formula  system  method  remark  harmonic wavenumber [cm-1]
α-cristobalite SiO2(101) slab bearing 4.9 single silanols (≡Si-OH) per square nanometer of surface  band of the Si-O stretch of OH bonded to Si (mixed with the motion of the slab's own bonds; one mode per cell) at the reacting site after the step O-HfCl3* + H2 → O-HfHCl2* + HCl (earlier: HfCl4 binds at O-H and loses Cl as HCl), 1.6 nm² cell  HSE06-D3(BJ)  such values missed their lab check in r2SCAN+rVV10; the product may have lower forms  938